Calculated properties

| crystal | symmetry | functional | ΔHf [eV per atom] |
|---|---|---|---|
| Ta3NbMo2 | P4/mmm | optB88-vdW | -0.13 |
| BeCdHgSe3 | Cm | r²SCAN | -0.61 |